According to HSE06 hybrid DFT, a neutral C interstitial in MoN [Pm-3m] (24-atom cell) has a density of states within about 0.4 eV of the Fermi level of 0.281 states/eV per atom.
At the r2SCAN+rVV10 level, platinum substituting for palladium (Pt_{Pd}) in La₂PdAs₂ [P6₃/mmc] (1 out of 6) shows a density of states within about 0.4 eV of the Fermi level of 0.216 states/eV per atom.
At the r2SCAN meta-GGA level, carbon substituting for nitrogen (C_{N}) in Mo₃N₂ [R3̄m] (1 out of 14) shows a density of states within about 0.4 eV of the Fermi level of 0.488 states/eV per atom.
At the BEEF-vdW level, HfRh₂Ga [I4/mmm] shows a density of states within about 0.4 eV of the Fermi level of 0.307 states/eV per atom.
According to DFT-LDA, neutral antisite selenium on the sulfur sublattice (Se_{S}) in TaW₃S₂Se₆ [P6̄m2] (48 atoms per supercell) has a density of states within about 0.4 eV of the Fermi level of 0.192 states/eV per atom.
At the r2SCAN meta-GGA level, a neutral vacancy on the tantalum sublattice (V_{Ta}) (next to 12 Mn and 4 Ta) in TaMn₃ [P3m1] (36 atoms per supercell) (remark: not the ground state; doubtful: the cells may be in different spin or electronic states, so their differences needn't come from the stated change) shows a density of states within about 0.4 eV of the Fermi level of 0.859 states/eV per atom, a spin polarisation near the Fermi level of -15.68 % and a net spin moment of the cell of 30.78 μB.
According to DFT-LDA, La₂SbTe₃ [P4/nmm] (remark: doubtful) has a density of states within about 0.4 eV of the Fermi level of 0.255 states/eV per atom.
According to r2SCAN meta-GGA, MgCu4Bi [F-43m] (remark: doubtful) has a density of states within about 0.4 eV of the Fermi level of 0.327 states/eV per atom.
At the HSE06 hybrid DFT level, a neutral Rh-on-W antisite (site 1 of 2) in WIrRh2 [Amm2] (32-atom cell) shows a density of states within about 0.4 eV of the Fermi level of 0.609 states/eV per atom.
At the HSE06 hybrid DFT level, AuInSn [P4₂/mmc] shows a density of states within about 0.4 eV of the Fermi level of 0.316 states/eV per atom.
According to r2SCAN+SOC, SrLa₃MgIn₃ [R3m] has a density of states within about 0.4 eV of the Fermi level of 0.640 states/eV per atom.
According to vdW-DF2, neutral fluorine in an interstitial position (Fᵢ) in MnIn₂SnO₆ [R3̄] (30 atoms per supercell) (remark: not the ground state) has a density of states within about 0.4 eV of the Fermi level of 0.115 states/eV per atom, a spin polarisation near the Fermi level of 95.77 %, a net spin moment of the cell of 13.95 μB and a largest spin moment on one atom of 4.529 μB.
At the HSE06 hybrid DFT level, neutral antisite hafnium on the indium sublattice (Hf_{In}) in MgHf₄InN₂ [P6̄m2] (32 atoms per supercell) shows a density of states within about 0.4 eV of the Fermi level of 0.394 states/eV per atom.
According to r2SCAN+D3(BJ), ruthenium substituting for silver (Ru_{Ag}) in alpha′-Ag₃In (1 out of 24) has a density of states within about 0.4 eV of the Fermi level of 0.346 states/eV per atom.
According to r2SCAN meta-GGA, a neutral vacancy on the calcium sublattice (V_{Ca}) (site 1 of 3) in SrCa₅Ag₆ [P2/m] (24 atoms per supercell) has a density of states within about 0.4 eV of the Fermi level of 0.592 states/eV per atom.
At the HSEsol level, lead substituting for nickel (Pb_{Ni}) in L12 trinickel aluminide (doped with 16.7% lead) shows a density of states within about 0.4 eV of the Fermi level of 0.298 states/eV per atom, a spin polarisation near the Fermi level of 9.35 %, a net spin moment of the cell of 0.581 μB and a largest spin moment on one atom of 0.493 μB.
According to DFT-LDA, a neutral vacancy on the yttrium sublattice (V_{Y}) (next to 2 Al and 4 Cl) in Y₄AlCl₅ [P1̄] (30 atoms per supercell) has a density of states within about 0.4 eV of the Fermi level of 0.389 states/eV per atom.
At the BEEF-vdW level, Zn substituting for Pd in HfPd [Cmcm] (1 in 12) shows a density of states within about 0.4 eV of the Fermi level of 0.824 states/eV per atom.
According to TASK, hafnium substituting for tantalum (Hf_{Ta}) in ordered Ta₀.₅Nb₀.₅W [P4/mmm] (1 out of 8) has a density of states within about 0.4 eV of the Fermi level of 0.753 states/eV per atom.
According to rev-vdW-DF2, TaNbMoAl₉ [Fmm2] has a density of states within about 0.4 eV of the Fermi level of 0.324 states/eV per atom.
At the r2SCAN+D4 level, neutral antisite gallium on the zinc sublattice (Ga_{Zn}) (site 1 of 2) in Zn₃GaO₄ [I4̄2m] (32 atoms per supercell) shows a density of states within about 0.4 eV of the Fermi level of 0.101 states/eV per atom.
At the GGA-PBEsol level, tin substituting for zinc (Sn_{Zn}) (site 1 of 5) in CuZn₁₅ [P6̄m2] (1 out of 45) shows a density of states within about 0.4 eV of the Fermi level of 0.217 states/eV per atom.
At the r2SCAN+SOC level, neutral antisite niobium on the palladium sublattice (Nb_{Pd}) (site 2 of 4) in Hf₂NbPd₉ [P4/mmm] (24 atoms per supercell) shows a density of states within about 0.4 eV of the Fermi level of 0.569 states/eV per atom.
At the MS0 level, Y substituting for Pd in PdSe2 [Pa-3] (1 in 8) shows a density of states within about 0.4 eV of the Fermi level of 0.533 states/eV per atom.
At the r2SCAN+rVV10 level, tantalum disulfide [R3̄m] shows a density of states within about 0.4 eV of the Fermi level of 0.459 states/eV per atom.
At the GGA-PBEsol level, neutral antisite gold on the silicon sublattice (Au_{Si}) in YAuSi [P6₃/mmc] (24 atoms per supercell) shows a density of states within about 0.4 eV of the Fermi level of 0.490 states/eV per atom.
According to r2SCAN meta-GGA, TaSnPt₂Se₈ [Pm] has a density of states within about 0.4 eV of the Fermi level of 0.244 states/eV per atom.
According to r2SCAN meta-GGA, neutral antisite gold on the zirconium sublattice (Au_{Zr}) in ZrRuAu₂ [P4/mmm] (32 atoms per supercell) (remark: doubtful) has a density of states within about 0.4 eV of the Fermi level of 0.403 states/eV per atom.
At the DFT-LDA level, InAlTe3 [R3m] (remark: doubtful: the result may have an error that comes from the set-up or the analysis) shows a density of states within about 0.4 eV of the Fermi level of 0.367 states/eV per atom.
At the r2SCAN+SOC level, V substituting for Ta in Ta2Pd3 [I4/mmm] (1 in 10) shows a density of states within about 0.4 eV of the Fermi level of 0.690 states/eV per atom.
According to HSE06 hybrid DFT, neutral antisite palladium on the yttrium sublattice (Pd_{Y}) in Y₃PdAl₅ [P31m] (27 atoms per supercell) has a density of states within about 0.4 eV of the Fermi level of 0.349 states/eV per atom.
At the GFN1-xTB (tight binding) level, ordered Hf₀.₂₅Zr₁.₇₅S [C2/m] (small pair separation) shows a density of states within about 0.4 eV of the Fermi level of 4.124 states/eV per atom and an interaction energy of the pair (negative for attraction) of -1.408 eV.